Simulation summary

SevenNet-0 (machine-learned potential) run on RuNi2AgCu4 (R-3m) (remark: without LO-TO splitting) finished: highest optical phonon frequency at Γ = 215 cm⁻¹
GGA-PBEsol run on Y4BSeS2 (Imma), Imma order with 46% unlike pairs finished: calculated bandgap = 0.00 eV